First-principles data

tetragonal Ag4TeO5 in I4/m by GGA-PBEsol => volume 13.4 Å³ per atom
Co2SnGe in P21/c by PET-OMat-S (machine-learned potential) => volume 15.0 Å³ per atom